Crystal, Space group, System, Method, Remark, "Shortest Co–Si bond length, q = +1 [Å]"
ordered Ge0.25Si0.75, "P-4m2, No. 115", "Co_i defect, alloy with an ordered atomic arrangement", DD-RSH-CAM, this charge state isn't settled, 2.44